Computed values

Sn2SiGe3 (P1, no. 1), phosphorus-for-germanium substitution (PGe) (site 3 of 6), 1 of 12 replaced
functional: HSE
remark: doubtful
substitutional energy: 0.29 eV

Hf3Si2 (P4/mbm, no. 127), (101) surface plane, slab thickness = 9.6 Å
functional: HSE
computed band gap: 0.00 eV

ThPtAl (P31m), neutral Pt vacancy (6-fold site), 54-atom cell
functional: r²SCAN
density of electronic states g(E) within roughly 0.4 eV on either side of the Fermi level: 0.516 states/eV per atom

chalcopyrite CuGaSe2, arsenic-for-selenium substitution (AsSe), 1 of 16 replaced
functional: MACE-MPA-0 (machine-learned potential)
substitutional energy: 0.95 eV

CaBi (P4/mmm, no. 123), neutral interstitial bismuth (Bi_i), 32-atom simulation cell, Bi-rich chemical potentials
functional: r²SCAN
remark: doubtful
formation energy E_f: 1.55 eV

KRhSe2 (R3m, no. 160)
functional: r²SCAN
computed lowest direct bandgap: 1.218 eV

FeCu2Pt2Pd4 (Imm2)
functional: GGA-PBEsol
net spin moment: 0.49 μB/atom

RbEuS2O8 (C2/c, no. 15), nitrogen-for-oxygen substitution (NO) (site 2 of 4), 1 of 32 replaced
functional: GGA-PBEsol
substitutional energy: 4.85 eV

TiRu2Ni2Al3 (Cm, no. 8), molybdenum-for-titanium substitution (MoTi), 1 of 4 replaced
functional: r2SCAN+rVV10+SOC
density of electronic states g(E) within roughly 0.4 eV on either side of the Fermi level: 0.503 states/eV per atom

beta′-Mg9Si5, lead-for-magnesium substitution (PbMg) (4-fold site), 1 of 18 replaced
functional: HSE
substitutional energy: 1.59 eV

AgHg2InTe4 (I-42m), Li substituting for Hg, 1 in 8
functional: r²SCAN
lattice constant a: 6.534 Å
cell parameter along the c axis: 12.88 Å
⟨d⟩ from the doped site to its 4 NNs: 2.735 Å
change in cell volume per atom: -1.439 %

MgAc2O4 (I4/mmm, no. 139), neutral oxygen-site vacancy (VO) (next to 2 Mg), vs. pure elements, 35 atoms/cell
functional: MS-PBEl
remark: doubtful: it includes the strain energy of another functional's geometry
formation energy E_f: 5.96 eV